Computed values

formula; case; functional; remark; result
gaseous isopropylamine (iPrNH2); C atom (bonded to H, N and 2 C), isolated molecule; r2SCAN+rVV10; -; "C–H bond length 1.10 Å; C–N bond length 1.47 Å; length of the C–C bond 1.52 Å"
α-cristobalite SiO2(101) with 4.9 single silanols per nm²; "C atom (bonded to H, O and 2 C; one of 4 alike) of intact adsorbed Hf(OiPr)4, coverage 0.61 per nm²"; r2SCAN+rVV10; at best metastable, as a reacted form is lower; "C–H bond length 1.10 Å; C–O bond length 1.41 Å; length of the C–C bond 1.52 Å; height h above the top non-H atom of the adsorbate-free slab 4.6 Å"
Cl-covered Si(100)-p(2×1) with all dimers doubly occupied (one Cl per dimer Si); "C atom (in C2H4O; bonded to H, O and C, and to Si of the surface) of reacted MeCHO (inserted into a surface Si-Si bond), coverage 0.85 per nm²"; r2SCAN+rVV10; other products may be lower; "C–H bond length 1.10 Å; C–O bond length 1.44 Å; length of the C–C bond 1.51 Å; bond length between adsorbate C and surface Si 1.89 Å; height h above the top non-H atom of the adsorbate-free slab -0.5 Å"
gaseous bis(acetylacetonato)nickel (Ni(acac)2); "C atom (bonded to 3 H and C; one of 4 alike), isolated molecule"; r2SCAN+rVV10; -; "C–H bond length 1.09 Å; length of the C–C bond 1.50 Å"
Co(0001) (clean surface); "C atom (in CH3Al; bonded to 3 H and Al) of reacted AlMe2Cl (split into CH3Al (on Co), CH3 (on Co) and Cl (on Co)), coverage 1.19 per nm²"; r2SCAN+rVV10; other products may be lower; "C–H bond length 1.09 Å; C–Al bond length 1.94 Å; height h above the top non-H atom of the adsorbate-free slab 3.9 Å"
bare GaAs(110); "C atom (in C2H5; bonded to 2 H and C, and to Ga of the surface) of reacted ZnEt2 (split into C2H5Zn (on As) and C2H5 (on Ga)), coverage 0.74 per nm²"; r2SCAN+rVV10; other products may be lower; "C–H bond length 1.09 Å; length of the C–C bond 1.52 Å; bond length between adsorbate C and surface Ga 1.98 Å; height h above the top non-H atom of the adsorbate-free slab 1.6 Å"
hydroxylated anatase TiO2(001), with 4.7 terminal OH per nm²; "C atom (bonded to 3 H and C; 2.1 Å above the adsorbate-free surface's top heavy atom) of intact adsorbed iPrOH, coverage 0.78 per nm²"; r2SCAN+rVV10; the real surface's full reconstruction is left out; "C–H bond length 1.09 Å; length of the C–C bond 1.51 Å"
gaseous diethyl sulfide (Et2S); "C atom (bonded to 3 H and C; one of 2 alike), isolated molecule"; r2SCAN+rVV10; -; "C–H bond length 1.09 Å; length of the C–C bond 1.52 Å"
monoclinic ZrO₂(-111) hydroxylated to 4.5 bridged OH groups/nm²; "C atom (in C2H5S; bonded to 3 H and C) of reacted EtSH (split into C2H5S (on Zr) and H (on O)), coverage 0.75 per nm²"; r2SCAN+rVV10; other products may be lower; "C–H bond length 1.09 Å; length of the C–C bond 1.52 Å; height h above the top non-H atom of the adsorbate-free slab 1.8 Å"
4H-SiC; (Cᵢ–Hᵢ) defect complex, 4H polytype, charge +1, Cs symmetry; DFT-r2SCAN; -; "carbon–hydrogen bond distance in the defect center 1.092 Å; net spin magnetic moment 0 μB"
(-111)-oriented monoclinic HfO₂ after surface hydroxylation (2.3 × 10¹⁴ terminal and 2.3 × 10¹⁴ bridging OH groups/cm²); "C atom (in CH3O3S; bonded to 3 H and S) of the adsorbed product of the step OH* + MeSO3H → O3SMe* + H2O, coverage 0.76 per nm²"; r2SCAN+rVV10; the product may have lower forms; "C–H bond length 1.09 Å; C–S bond length 1.76 Å; height h above the top non-H atom of the adsorbate-free slab 2.4 Å"
Ir(111) (clean surface); "C atom (bonded to H and 2 C, and to Ir of the surface; C-C 1.49 to 1.52 Å, C-surface Ir 2.19 Å) of intact adsorbed RuCp2, coverage 0.98 per nm²"; r2SCAN+rVV10; "partly dissociated, with a bond stretched by over 18%; at best metastable, as a reacted form is lower"; "C–H bond length 1.12 Å; height h above the top non-H atom of the adsorbate-free slab 2.0 Å"
gaseous (dimethylamino)trimethylsilane (SiMe3(NMe2)); "C atom (bonded to 3 H and Si; one of 3 alike), isolated molecule"; r2SCAN+rVV10; -; "C–H bond length 1.09 Å; C–Si bond length 1.87 Å"
β-Si3N4(0001) with 6.0 NH2 and 6.0 NH per nm²; "C atom (in C4H8O; bonded to H, O and C, and to N of the surface) of reacted butanal (turned into C4H10NO (with NH2 from the slab, on Si)), coverage 0.67 per nm²"; r2SCAN+rVV10; other products may be lower; "C–H bond length 1.10 Å; C–O bond length 1.40 Å; length of the C–C bond 1.53 Å; bond length between adsorbate C and surface N 1.46 Å; height h above the top non-H atom of the adsorbate-free slab 1.2 Å"
gaseous triphenylbismuth (BiPh3); "C atom (bonded to H and 2 C; the highest in binding energy of 3 such; one of 3 alike), isolated molecule"; r2SCAN+rVV10; -; "C–H bond length 1.08 Å; length of the C–C bond 1.39 Å"
Ru(0001) (clean surface); "C atom (in C2H6N; bonded to 3 H and N; one of 2 alike) of the adsorbed product of the step SiMe3* → SiMe2* + Me* (earlier: SiMe3(NMe2) dissociates at its bond to NMe2), coverage 0.99 per nm²"; r2SCAN+rVV10; the product may have lower forms; "C–H bond length 1.10 Å; C–N bond length 1.46 Å; height h above the top non-H atom of the adsorbate-free slab 2.7 Å"